non-crystalline Al2O3 with 7.2 surface OH groups per square nanometer, benzaldehyde adsorbed, in-plane cell area 1.11 nm²
functional: r2SCAN+rVV10
remark: one patch of a glass that a learned potential made; the slab has a lower form
closest approach of the molecule's O to any surface Al atom: 2.00 angstrom
adsorbate net charge from Bader analysis: 0.00 e